Relaxed structures from a DFT study of Cu substituting for Al at the Σ7 (321)[-111] symmetric tilt grain boundary in CsCl-type RuAl

They can include metastable forms and reference structures, such as a clean host or a free molecule. Learned potentials proposed many of the starting structures, and made any amorphous part.

A periodic cell (Al89CuRu90), relaxed in r2SCAN with the first 24 atoms held:
180
Lattice="8.6113 -6.4441 0 6.889 6.4441 0 0 0 24.3946" pbc="T T T"
Ru 3.424 -1.049 1.202
Ru 8.591 -1.049 1.202
Ru 13.757 -1.049 1.202
Al 6.037 -1.088 1.291
Al 11.203 -1.088 1.291
Al 7.759 5.356 1.291
Al 5.936 -0.895 22.916
Al 11.103 -0.895 22.916
Al 7.659 5.549 22.916
Ru 3.324 -0.909 22.984
Ru 8.491 -0.909 22.984
Ru 13.658 -0.909 22.984
Al 4.276 -3.051 24.081
Al 9.443 -3.051 24.081
Al 5.999 3.393 24.081
Ru 6.864 -3.088 24.207
Ru 12.03 -3.088 24.207
Ru 8.586 3.356 24.207
Al 7.646 -5.486 24.324
Al 4.201 0.958 24.324
Al 9.368 0.958 24.324
Ru 1.652 1.001 24.379
Ru 6.818 1.001 24.379
Ru 11.985 1.001 24.379
Ru 8.754 -5.132 2.078
Ru 5.309 1.312 2.078
Ru 10.476 1.313 2.077
Al 2.759 1.306 2.187
Al 7.925 1.308 2.185
Al 13.092 1.308 2.185
Ru 5.093 -2.88 2.71
Ru 10.259 -2.881 2.708
Ru 6.815 3.563 2.709
Al 7.681 -2.848 2.764
Al 4.237 3.595 2.764
Al 9.404 3.596 2.765
Ru 1.732 -0.545 3.627
Al 4.327 -0.546 3.637
Ru 6.899 -0.545 3.625
Al 9.494 -0.546 3.635
Ru 12.066 -0.545 3.624
Al 14.66 -0.547 3.635
Ru 6.951 -4.662 4.464
Al 9.542 -4.673 4.49
Ru 3.507 1.781 4.466
Al 6.097 1.77 4.49
Ru 8.674 1.782 4.463
Al 11.264 1.771 4.489
Ru 3.444 -2.38 5.185
Al 6.011 -2.389 5.167
Ru 8.61 -2.381 5.183
Al 11.176 -2.39 5.164
Ru 5.165 4.061 5.183
Al 7.732 4.054 5.167
Al 2.61 -0.075 6.024
Ru 5.191 -0.077 6.021
Al 7.774 -0.077 6.016
Ru 10.358 -0.078 6.015
Al 12.941 -0.078 6.014
Ru 6.915 6.366 6.016
Al 7.813 -4.209 6.86
Ru 10.385 -4.212 6.859
Al 4.368 2.229 6.867
Ru 6.938 2.231 6.856
Al 9.535 2.234 6.86
Ru 12.106 2.231 6.855
Al 4.306 -1.915 7.572
Ru 6.894 -1.928 7.58
Al 9.47 -1.915 7.568
Ru 12.06 -1.933 7.575
Al 6.026 4.525 7.567
Ru 8.618 4.513 7.58
Al 0.884 0.37 8.398
Ru 3.478 0.387 8.423
Al 6.049 0.374 8.41
Ru 8.639 0.39 8.406
Al 11.215 0.369 8.398
Ru 13.807 0.387 8.401
Al 6.142 -3.721 9.256
Ru 8.712 -3.737 9.28
Al 11.308 -3.727 9.268
Ru 5.265 2.708 9.287
Al 7.862 2.717 9.258
Ru 10.436 2.707 9.28
Al 2.514 -1.486 9.914
Al 7.681 -1.476 9.91
Al 12.844 -1.478 9.902
Ru 5.12 -1.482 9.991
Ru 10.287 -1.487 9.981
Ru 6.842 4.956 9.978
Al 7.816 -5.522 10.716
Al 9.545 0.916 10.72
Ru 1.811 0.924 10.795
Al 4.38 0.931 10.771
Ru 6.99 0.933 10.799
Ru 12.149 0.941 10.788
Al 9.482 -3.359 11.915
Al 6.032 3.075 11.923
Al 11.205 3.091 11.922
Ru 6.899 -3.332 12.028
Ru 3.433 3.124 11.978
Ru 8.622 3.093 12.034
Al 11.261 -0.932 12.127
Al 7.809 5.495 12.134
Ru 3.465 -0.97 12.18
Ru 8.642 -0.963 12.174
Ru 13.816 -0.959 12.159
Al 6.077 -0.925 12.151
Ru 1.774 1.052 13.398
Cu 4.354 1.103 13.369
Ru 6.909 1.07 13.426
Ru 12.09 1.058 13.399
Al 7.765 -5.375 13.485
Al 9.487 1.079 13.488
Ru 4.999 -1.3 14.308
Ru 10.197 -1.332 14.276
Ru 6.732 5.084 14.286
Al 2.392 -1.336 14.366
Al 7.57 -1.317 14.368
Al 12.746 -1.316 14.362
Ru 8.703 -3.574 14.893
Al 11.312 -3.605 14.929
Ru 5.291 2.869 14.897
Ru 10.434 2.881 14.905
Al 6.116 -3.595 14.951
Al 7.859 2.836 14.978
Al 0.844 0.534 15.822
Ru 3.455 0.531 15.761
Al 6.02 0.541 15.841
Ru 8.612 0.536 15.808
Al 11.181 0.537 15.826
Ru 13.772 0.538 15.812
Ru 6.831 -1.785 16.649
Ru 12.001 -1.786 16.649
Al 4.238 -1.775 16.704
Al 9.408 -1.775 16.682
Al 5.961 4.678 16.699
Ru 8.557 4.666 16.659
Al 4.321 2.381 17.346
Al 7.77 -4.057 17.352
Ru 10.34 -4.067 17.358
Ru 6.889 2.387 17.374
Al 9.49 2.384 17.358
Ru 12.057 2.378 17.372
Ru 8.589 -6.36 18.208
Al 2.565 0.087 18.191
Ru 5.135 0.084 18.208
Al 7.726 0.08 18.204
Ru 10.308 0.079 18.204
Al 12.893 0.078 18.207
Al 5.958 -2.228 19.047
Ru 8.554 -2.229 19.042
Al 11.124 -2.23 19.045
Ru 5.107 4.215 19.05
Ru 3.385 -2.226 19.052
Al 7.679 4.216 19.052
Ru 6.877 -4.507 19.767
Al 9.469 -4.517 19.756
Ru 3.433 1.939 19.765
Al 6.022 1.924 19.761
Ru 8.597 1.938 19.768
Al 11.188 1.924 19.76
Ru 1.68 -0.377 20.589
Al 4.27 -0.36 20.594
Ru 6.843 -0.379 20.59
Al 9.436 -0.362 20.59
Ru 12.011 -0.378 20.593
Al 14.605 -0.361 20.593
Al 7.626 -2.704 21.448
Ru 5.056 -2.693 21.469
Ru 10.223 -2.691 21.468
Al 4.18 3.74 21.451
Al 9.347 3.739 21.452
Ru 6.778 3.752 21.471
Al 2.628 1.49 22.092
Al 7.794 1.489 22.093
Al 12.963 1.491 22.094
Ru 8.639 -4.943 22.175
Ru 5.192 1.502 22.177
Ru 10.36 1.499 22.176

A periodic cell (Al89CuRu90), relaxed in r2SCAN with the first 24 atoms held:
180
Lattice="8.6113 -6.4441 0 6.889 6.4441 0 0 0 24.3946" pbc="T T T"
Ru 3.424 -1.049 1.202
Ru 8.591 -1.049 1.202
Ru 13.757 -1.049 1.202
Al 6.037 -1.088 1.291
Al 11.203 -1.088 1.291
Al 7.759 5.356 1.291
Al 5.936 -0.895 22.916
Al 11.103 -0.895 22.916
Al 7.659 5.549 22.916
Ru 3.324 -0.909 22.984
Ru 8.491 -0.909 22.984
Ru 13.658 -0.909 22.984
Al 4.276 -3.051 24.081
Al 9.443 -3.051 24.081
Al 5.999 3.393 24.081
Ru 6.864 -3.088 24.207
Ru 12.03 -3.088 24.207
Ru 8.586 3.356 24.207
Al 7.646 -5.486 24.324
Al 4.201 0.958 24.324
Al 9.368 0.958 24.324
Ru 1.652 1.001 24.379
Ru 6.818 1.001 24.379
Ru 11.985 1.001 24.379
Ru 8.757 -5.118 2.076
Ru 5.31 1.325 2.074
Ru 10.478 1.323 2.076
Al 2.76 1.321 2.186
Al 7.927 1.318 2.186
Al 13.095 1.322 2.185
Ru 5.087 -2.869 2.715
Ru 10.255 -2.867 2.716
Ru 6.81 3.576 2.712
Al 7.678 -2.835 2.769
Al 4.232 3.607 2.765
Al 9.398 3.607 2.765
Ru 1.731 -0.526 3.627
Al 4.325 -0.526 3.637
Ru 6.895 -0.528 3.627
Al 9.491 -0.528 3.641
Ru 12.063 -0.527 3.623
Al 14.659 -0.527 3.637
Al 9.544 -4.651 4.496
Ru 6.951 -4.641 4.468
Ru 3.505 1.805 4.47
Al 6.096 1.789 4.49
Ru 8.67 1.804 4.468
Al 11.262 1.789 4.492
Ru 3.438 -2.359 5.179
Al 6.007 -2.365 5.17
Ru 8.607 -2.362 5.19
Al 11.174 -2.367 5.172
Ru 5.16 4.082 5.179
Al 7.728 4.078 5.163
Al 7.778 -0.051 6.021
Ru 10.362 -0.053 6.022
Al 12.944 -0.053 6.017
Al 2.617 -0.043 6.034
Ru 5.189 -0.047 6.018
Ru 6.92 6.398 6.016
Al 7.82 -4.183 6.876
Ru 10.393 -4.19 6.875
Al 4.37 2.254 6.88
Ru 6.94 2.263 6.857
Al 9.539 2.258 6.868
Ru 12.11 2.256 6.86
Al 4.302 -1.887 7.537
Al 6.025 4.566 7.535
Ru 6.896 -1.903 7.584
Al 9.472 -1.889 7.558
Ru 12.067 -1.903 7.584
Ru 8.62 4.551 7.57
Al 0.882 0.4 8.406
Al 6.059 0.402 8.388
Ru 8.65 0.417 8.422
Al 11.219 0.402 8.402
Ru 13.81 0.419 8.416
Ru 3.494 0.414 8.473
Al 7.913 2.745 9.231
Al 6.165 -3.683 9.262
Ru 8.744 -3.693 9.312
Al 11.363 -3.694 9.284
Ru 5.336 2.75 9.302
Ru 10.475 2.763 9.295
Al 2.449 -1.453 9.896
Al 7.634 -1.432 9.904
Al 12.807 -1.432 9.907
Ru 10.255 -1.455 9.974
Ru 5.051 -1.421 9.954
Ru 6.787 4.959 9.965
Al 7.808 -5.469 10.728
Al 9.531 0.988 10.727
Ru 1.821 0.995 10.806
Ru 6.951 1.023 10.779
Ru 12.131 1.005 10.801
Cu 4.395 1.035 10.851
Ru 6.879 -3.312 12.088
Al 9.462 -3.333 12.096
Ru 3.459 -0.946 12.097
Al 6.075 -0.895 12.091
Ru 8.635 -0.922 12.12
Al 11.25 -0.9 12.112
Ru 13.809 -0.926 12.128
Al 6.009 3.102 12.135
Ru 8.603 3.111 12.096
Al 11.19 3.11 12.106
Al 7.803 5.517 12.106
Ru 3.407 3.152 12.153
Ru 1.759 1.017 13.409
Al 4.329 1.036 13.447
Ru 6.942 1.027 13.407
Ru 12.1 1.034 13.417
Al 7.767 -5.402 13.497
Al 9.499 1.035 13.5
Ru 5.052 -1.377 14.24
Al 2.442 -1.365 14.333
Al 7.606 -1.36 14.338
Ru 10.219 -1.381 14.253
Al 12.77 -1.362 14.343
Ru 6.774 5.07 14.259
Ru 8.682 -3.612 14.918
Al 11.27 -3.627 14.947
Ru 5.23 2.829 14.91
Ru 10.403 2.833 14.921
Al 6.103 -3.619 14.965
Al 7.821 2.821 14.962
Al 0.838 0.5 15.824
Ru 3.432 0.508 15.797
Al 6 0.5 15.811
Ru 8.594 0.511 15.814
Al 11.169 0.498 15.822
Ru 13.763 0.508 15.816
Ru 6.837 -1.804 16.644
Ru 12.002 -1.808 16.647
Ru 8.561 4.639 16.643
Al 4.249 -1.791 16.662
Al 9.412 -1.791 16.667
Al 5.968 4.647 16.667
Al 7.759 -4.08 17.36
Ru 10.328 -4.084 17.366
Al 4.313 2.359 17.354
Ru 6.881 2.356 17.369
Al 9.481 2.365 17.361
Ru 12.049 2.358 17.371
Ru 8.583 -6.385 18.207
Al 2.558 0.063 18.197
Ru 5.138 0.061 18.201
Al 7.722 0.06 18.204
Ru 10.305 0.06 18.206
Al 12.889 0.06 18.205
Ru 3.391 -2.24 19.04
Al 5.961 -2.246 19.042
Ru 8.557 -2.242 19.042
Al 11.127 -2.247 19.044
Ru 5.112 4.2 19.041
Al 7.684 4.196 19.041
Ru 6.877 -4.522 19.768
Al 9.466 -4.532 19.758
Ru 3.432 1.922 19.766
Al 6.021 1.911 19.759
Ru 8.599 1.922 19.768
Al 11.187 1.912 19.76
Ru 1.679 -0.391 20.587
Al 4.271 -0.374 20.591
Ru 6.845 -0.391 20.589
Al 9.437 -0.375 20.593
Ru 12.012 -0.391 20.59
Al 14.603 -0.375 20.593
Al 7.629 -2.711 21.447
Al 4.184 3.733 21.447
Al 9.351 3.733 21.447
Ru 5.059 -2.699 21.468
Ru 10.226 -2.7 21.469
Ru 6.782 3.744 21.468
Al 2.626 1.482 22.091
Al 7.793 1.483 22.093
Al 12.96 1.483 22.093
Ru 8.636 -4.95 22.174
Ru 5.191 1.494 22.174
Ru 10.358 1.495 22.174

A periodic cell (Al89CuRu90), relaxed in r2SCAN with the first 24 atoms held:
180
Lattice="8.6113 -6.4441 0 6.889 6.4441 0 0 0 24.3946" pbc="T T T"
Ru 3.424 -1.049 1.202
Ru 8.591 -1.049 1.202
Ru 13.757 -1.049 1.202
Al 6.037 -1.088 1.291
Al 11.203 -1.088 1.291
Al 7.759 5.356 1.291
Al 5.936 -0.895 22.916
Al 11.103 -0.895 22.916
Al 7.659 5.549 22.916
Ru 3.324 -0.909 22.984
Ru 8.491 -0.909 22.984
Ru 13.658 -0.909 22.984
Al 4.276 -3.051 24.081
Al 9.443 -3.051 24.081
Al 5.999 3.393 24.081
Ru 6.864 -3.088 24.207
Ru 12.03 -3.088 24.207
Ru 8.586 3.356 24.207
Al 7.646 -5.486 24.324
Al 4.201 0.958 24.324
Al 9.368 0.958 24.324
Ru 1.652 1.001 24.379
Ru 6.818 1.001 24.379
Ru 11.985 1.001 24.379
Ru 8.756 -5.133 2.077
Ru 5.311 1.311 2.076
Ru 10.477 1.31 2.077
Al 2.76 1.306 2.185
Al 7.927 1.305 2.186
Al 13.094 1.306 2.185
Ru 5.097 -2.882 2.708
Ru 10.263 -2.882 2.709
Ru 6.819 3.561 2.708
Al 7.685 -2.849 2.764
Al 4.24 3.595 2.763
Al 9.407 3.594 2.761
Ru 1.736 -0.547 3.623
Al 4.331 -0.549 3.635
Ru 6.903 -0.547 3.624
Al 9.498 -0.55 3.636
Ru 12.07 -0.548 3.624
Al 14.664 -0.549 3.634
Ru 6.957 -4.665 4.462
Al 9.547 -4.676 4.489
Ru 3.513 1.779 4.462
Al 6.103 1.768 4.488
Ru 8.68 1.779 4.463
Al 11.27 1.767 4.488
Ru 3.451 -2.386 5.18
Al 6.018 -2.392 5.165
Ru 8.618 -2.384 5.185
Al 11.184 -2.392 5.166
Ru 5.172 4.06 5.182
Al 7.738 4.051 5.163
Al 2.614 -0.08 6.011
Ru 5.199 -0.082 6.016
Al 7.781 -0.082 6.015
Ru 10.365 -0.081 6.017
Al 12.948 -0.08 6.015
Ru 6.921 6.362 6.015
Al 7.82 -4.215 6.859
Ru 10.392 -4.216 6.854
Al 4.376 2.232 6.857
Ru 6.947 2.226 6.853
Al 9.543 2.23 6.861
Ru 12.114 2.227 6.854
Al 4.315 -1.923 7.567
Ru 6.905 -1.935 7.579
Al 9.483 -1.921 7.576
Ru 12.07 -1.932 7.58
Al 6.038 4.522 7.568
Ru 8.627 4.51 7.573
Al 0.892 0.366 8.396
Ru 3.484 0.381 8.398
Al 6.062 0.365 8.402
Ru 8.652 0.383 8.404
Al 11.226 0.367 8.405
Ru 13.816 0.383 8.402
Al 6.15 -3.735 9.258
Ru 8.719 -3.745 9.278
Al 11.317 -3.728 9.256
Ru 5.277 2.699 9.271
Al 7.872 2.713 9.255
Ru 10.444 2.702 9.281
Al 2.529 -1.485 9.901
Al 7.702 -1.484 9.91
Al 12.873 -1.482 9.905
Ru 5.137 -1.495 9.981
Ru 10.304 -1.486 9.999
Ru 6.86 4.958 9.98
Al 7.83 -5.535 10.721
Al 4.395 0.905 10.713
Al 9.555 0.913 10.724
Ru 1.833 0.92 10.781
Ru 7.002 0.922 10.794
Ru 12.159 0.926 10.801
Al 9.501 -3.378 11.887
Al 6.058 3.073 11.886
Al 11.221 3.078 11.916
Ru 6.912 -3.335 12.02
Ru 3.477 3.082 11.98
Ru 8.632 3.107 12.024
Al 6.113 -0.94 12.13
Al 7.817 5.507 12.139
Ru 3.488 -0.972 12.171
Ru 8.685 -0.977 12.193
Al 11.313 -0.965 12.158
Ru 13.835 -0.974 12.171
Ru 1.756 1.065 13.4
Ru 6.909 1.057 13.417
Ru 12.105 1.056 13.403
Al 7.767 -5.348 13.482
Al 4.311 1.085 13.487
Al 9.476 1.098 13.485
Cu 12.699 -1.378 14.318
Ru 5.015 -1.321 14.272
Ru 10.157 -1.31 14.281
Ru 6.693 5.124 14.286
Al 2.394 -1.306 14.368
Al 7.549 -1.313 14.378
Ru 8.693 -3.554 14.918
Al 11.294 -3.566 14.938
Ru 5.273 2.883 14.898
Ru 10.413 2.884 14.899
Al 6.105 -3.597 14.967
Al 7.833 2.853 14.964
Al 5.996 0.536 15.837
Ru 8.597 0.541 15.814
Al 11.172 0.544 15.816
Ru 13.753 0.509 15.785
Al 0.833 0.552 15.827
Ru 3.425 0.555 15.811
Ru 8.541 4.673 16.646
Al 4.228 -1.761 16.682
Ru 6.819 -1.781 16.662
Al 9.388 -1.764 16.697
Ru 11.98 -1.767 16.666
Al 5.948 4.67 16.697
Al 7.752 -4.065 17.346
Ru 10.33 -4.047 17.37
Al 4.315 2.395 17.356
Ru 6.881 2.38 17.372
Al 9.478 2.397 17.356
Ru 12.046 2.383 17.369
Ru 8.575 -6.353 18.204
Al 2.547 0.087 18.204
Ru 5.129 0.086 18.211
Al 7.717 0.084 18.21
Ru 10.302 0.083 18.204
Al 12.887 0.091 18.204
Ru 3.379 -2.222 19.042
Ru 5.095 4.221 19.048
Al 7.674 4.22 19.044
Al 5.946 -2.226 19.053
Ru 8.541 -2.227 19.051
Al 11.112 -2.226 19.063
Ru 6.869 -4.501 19.768
Al 9.458 -4.515 19.759
Ru 3.424 1.94 19.769
Al 6.015 1.929 19.761
Ru 8.592 1.939 19.767
Al 11.18 1.93 19.759
Ru 1.67 -0.373 20.59
Al 4.263 -0.36 20.594
Ru 6.839 -0.376 20.594
Al 9.431 -0.359 20.592
Ru 12.006 -0.373 20.594
Al 14.599 -0.356 20.591
Al 9.343 3.743 21.446
Ru 5.05 -2.691 21.471
Al 7.62 -2.703 21.453
Ru 10.217 -2.691 21.473
Al 4.175 3.741 21.453
Ru 6.771 3.757 21.464
Al 2.624 1.491 22.095
Al 7.792 1.494 22.094
Al 12.959 1.492 22.095
Ru 8.634 -4.942 22.177
Ru 5.189 1.502 22.176
Ru 10.356 1.502 22.176

A periodic cell (Al89CuRu90), relaxed in r2SCAN with the first 24 atoms held:
180
Lattice="8.6113 -6.4441 0 6.889 6.4441 0 0 0 24.3946" pbc="T T T"
Ru 3.424 -1.049 1.202
Ru 8.591 -1.049 1.202
Ru 13.757 -1.049 1.202
Al 6.037 -1.088 1.291
Al 11.203 -1.088 1.291
Al 7.759 5.356 1.291
Al 5.936 -0.895 22.916
Al 11.103 -0.895 22.916
Al 7.659 5.549 22.916
Ru 3.324 -0.909 22.984
Ru 8.491 -0.909 22.984
Ru 13.658 -0.909 22.984
Al 4.276 -3.051 24.081
Al 9.443 -3.051 24.081
Al 5.999 3.393 24.081
Ru 6.864 -3.088 24.207
Ru 12.03 -3.088 24.207
Ru 8.586 3.356 24.207
Al 7.646 -5.486 24.324
Al 4.201 0.958 24.324
Al 9.368 0.958 24.324
Ru 1.652 1.001 24.379
Ru 6.818 1.001 24.379
Ru 11.985 1.001 24.379
Ru 8.758 -5.137 2.077
Ru 5.313 1.308 2.077
Ru 10.481 1.308 2.077
Al 2.763 1.302 2.186
Al 7.929 1.304 2.186
Al 13.096 1.302 2.185
Ru 5.1 -2.886 2.706
Ru 10.266 -2.886 2.706
Ru 6.822 3.559 2.708
Al 7.687 -2.853 2.758
Al 4.243 3.591 2.761
Al 9.41 3.591 2.761
Ru 1.74 -0.552 3.624
Al 4.335 -0.553 3.635
Ru 6.907 -0.552 3.623
Al 9.502 -0.553 3.633
Ru 12.074 -0.552 3.624
Al 14.669 -0.553 3.636
Ru 6.962 -4.669 4.461
Al 9.553 -4.683 4.487
Ru 3.519 1.774 4.463
Al 6.108 1.763 4.487
Ru 8.685 1.775 4.463
Al 11.277 1.764 4.488
Ru 3.455 -2.39 5.181
Al 6.022 -2.397 5.164
Ru 8.621 -2.391 5.176
Al 11.187 -2.398 5.161
Al 7.744 4.048 5.166
Ru 5.176 4.055 5.183
Al 2.62 -0.089 6.013
Ru 5.206 -0.087 6.016
Al 7.788 -0.09 6.014
Ru 10.373 -0.085 6.012
Al 12.956 -0.085 6.015
Ru 6.926 6.357 6.017
Al 7.828 -4.221 6.858
Ru 10.4 -4.226 6.852
Al 4.386 2.225 6.86
Ru 6.958 2.218 6.853
Al 9.552 2.223 6.861
Ru 12.124 2.22 6.858
Al 4.321 -1.93 7.567
Ru 6.908 -1.945 7.579
Al 9.486 -1.93 7.551
Ru 12.072 -1.939 7.572
Al 6.044 4.516 7.567
Ru 8.635 4.502 7.578
Al 0.901 0.358 8.399
Ru 3.495 0.375 8.399
Al 6.074 0.36 8.398
Ru 8.669 0.369 8.403
Al 11.238 0.362 8.401
Ru 13.825 0.378 8.409
Al 11.33 -3.741 9.249
Al 6.158 -3.747 9.271
Ru 8.732 -3.739 9.274
Ru 5.293 2.694 9.274
Al 7.887 2.704 9.251
Ru 10.459 2.69 9.284
Al 2.539 -1.493 9.902
Al 7.704 -1.488 9.905
Al 12.854 -1.502 9.9
Ru 5.147 -1.495 9.981
Ru 10.298 -1.499 9.973
Ru 6.863 4.941 9.984
Al 7.857 -5.543 10.717
Al 4.413 0.905 10.72
Al 9.581 0.908 10.729
Ru 1.845 0.911 10.777
Ru 7.022 0.916 10.784
Ru 12.189 0.897 10.843
Al 9.531 -3.39 11.902
Al 6.084 3.068 11.913
Al 11.241 3.092 11.883
Ru 6.933 -3.327 12.025
Ru 3.508 3.053 11.978
Ru 8.651 3.105 12.017
Al 6.13 -0.941 12.123
Al 7.82 5.502 12.128
Ru 3.494 -0.977 12.172
Ru 8.736 -0.99 12.169
Cu 11.243 -0.999 12.172
Ru 13.77 -0.986 12.161
Ru 6.924 1.048 13.404
Ru 1.749 1.053 13.402
Ru 12.09 1.057 13.36
Al 7.762 -5.365 13.484
Al 4.315 1.091 13.479
Al 9.475 1.089 13.481
Ru 5.024 -1.313 14.267
Ru 10.144 -1.312 14.317
Ru 6.735 5.127 14.264
Al 2.402 -1.309 14.37
Al 7.566 -1.31 14.358
Al 12.7 -1.312 14.354
Al 6.098 -3.596 14.949
Ru 8.69 -3.549 14.906
Ru 5.236 2.892 14.898
Ru 10.407 2.882 14.895
Al 11.264 -3.596 14.965
Al 7.817 2.853 14.96
Al 0.832 0.547 15.824
Ru 3.428 0.549 15.812
Ru 8.599 0.54 15.816
Ru 13.758 0.546 15.802
Al 5.999 0.552 15.824
Al 11.17 0.559 15.834
Ru 6.817 -1.775 16.649
Al 4.228 -1.763 16.679
Al 9.389 -1.768 16.718
Ru 11.982 -1.77 16.652
Al 5.95 4.68 16.679
Ru 8.542 4.67 16.651
Al 7.753 -4.051 17.355
Ru 10.323 -4.059 17.377
Al 4.312 2.399 17.353
Ru 6.88 2.387 17.372
Al 9.478 2.397 17.354
Ru 12.046 2.391 17.37
Ru 8.572 -6.356 18.204
Al 2.547 0.085 18.205
Ru 5.13 0.089 18.205
Al 7.714 0.085 18.209
Ru 10.298 0.092 18.214
Al 12.883 0.09 18.203
Ru 3.379 -2.22 19.046
Al 5.95 -2.221 19.047
Al 11.116 -2.223 19.049
Ru 5.101 4.225 19.044
Al 7.673 4.223 19.047
Ru 8.542 -2.223 19.058
Ru 6.868 -4.5 19.77
Al 9.458 -4.517 19.762
Ru 3.425 1.943 19.767
Al 6.013 1.93 19.761
Ru 8.591 1.944 19.768
Al 11.181 1.933 19.762
Ru 1.673 -0.375 20.592
Al 4.265 -0.356 20.592
Ru 6.839 -0.374 20.594
Al 9.432 -0.355 20.596
Ru 12.007 -0.374 20.592
Al 14.599 -0.355 20.592
Al 4.177 3.743 21.449
Al 9.343 3.743 21.449
Ru 5.051 -2.688 21.469
Al 7.619 -2.703 21.456
Ru 10.218 -2.689 21.469
Ru 6.773 3.756 21.467
Al 2.626 1.493 22.094
Al 7.792 1.495 22.095
Al 12.958 1.492 22.095
Ru 8.634 -4.941 22.177
Ru 5.189 1.504 22.177
Ru 10.357 1.504 22.177
